First-principles data

[r2SCAN meta-GGA] CeCuPN (space group P4/nmm): net magnetization = 0.00 Bohr magnetons per atom
[r2SCAN meta-GGA] BaSrMgWO6 (space group F-43m): net magnetization = 0.00 Bohr magnetons per atom
[r2SCAN meta-GGA] BaAu3Si2 (space group Pnma): net magnetization = 0.00 Bohr magnetons per atom
[r2SCAN meta-GGA] La-Au-Al compound La3Au8Al3 (space group C2/m): net magnetization = 0.00 Bohr magnetons per atom
[r²SCAN+U] barium dysprosium manganese oxide (BaDy2MnO5) (space group Pnma) (remark: 4f moments left out): net magnetization = 0.00 Bohr magnetons per atom
[HSEsol] sodium calcium lutetium fluoride (NaCaLuF6) (space group P3): net magnetization = 0.00 Bohr magnetons per atom
[r2SCAN meta-GGA] iron cobalt gallium germanide (Fe4Co8Ga3Ge) (space group R-3m): net magnetization = 1.33 Bohr magnetons per atom
[r²SCANh] Ag40InSb7S32 (space group Cm): net magnetization = 0.00 Bohr magnetons per atom
[r2SCAN meta-GGA] tantalum ruthenium boride (TaRuB) (space group Pmma): net magnetization = 0.00 Bohr magnetons per atom
[DFT (PBEsol)] MgV47N24 (space group Cm): net magnetization = 0.00 Bohr magnetons per atom
[r²SCAN+U] strontium copper palladium oxide (Sr7Cu8PdO16) (space group C2/m) (remark: the magnetic order is undecided): net magnetization = 0.06 Bohr magnetons per atom
[r2SCAN meta-GGA] zinc titanium nitride (ZnTiN2) (space group R-3m): net magnetization = 0.00 Bohr magnetons per atom